* ZrSSe (Pmn21), neutral vacancy on the S sublattice (V_S) (site 2 of 2), 24-atom cell, from the pure elements: DFT-r2SCAN (remark: doubtful: it includes the strain energy of another functional's geometry) formation energy 3.91 eV